Computed values

DFT-HSE06 run on Pb3Bi2Si3O12 (P63/m) finished: band gap by HSE06 = 4.22 eV
DFT-HSE06 run on MnF3 (P312, #149) finished: band gap by HSE06 = 1.70 eV
DFT-HSE06 run on Li3CrF6 (R3) finished: band gap by HSE06 = 6.00 eV
DFT-HSE06 run on Ni3Li4F12 (R-3, #148) finished: band gap by HSE06 = 2.14 eV
DFT-HSE06 run on CrMnO4 (Cmmm, #65) finished: band gap by HSE06 = 1.68 eV
DFT-HSE06 run on CuSi2P3 (Imm2, #44) finished: band gap by HSE06 = 0.30 eV
DFT-HSE06 run on NiF3 (C2/c, #15) finished: band gap by HSE06 = 1.66 eV
DFT-HSE06 run on TcVLiO5 (P-1, #2) finished: band gap by HSE06 = 1.64 eV
DFT-HSE06 run on U5Ce2O13 (R-3m, #166) finished: band gap by HSE06 = 2.22 eV
DFT-HSE06 run on FeLi2Br4 (Cmmm, #65) finished: band gap by HSE06 = 3.15 eV
DFT-HSE06 run on FeMnF5 (C2, #5) finished: band gap by HSE06 = 2.64 eV
DFT-HSE06 run on Cs3V2Br7 (Cmmm) finished: band gap by HSE06 = 3.97 eV